First-principles data

## monoclinic Au<sub>4</sub>Rb<sub>5</sub>CsI<sub>2</sub> (space group C2)
r²SCAN+D3(BJ)-ATM+SOC results
energy of mixing from Cs3Au2I and Rb3Au2I in the Immm structure: 1.041 meV/atom